First-principles data

Q: What does DFT (r2SCAN) give for Y4AlSe3 (I4/mmm)?
A: The calculated energy gap is 0.00 eV.

Task: estimate the r2SCANh result for Au2OsSc8 (C2/m, no. 12).
Answer: calculated energy gap 0.00 eV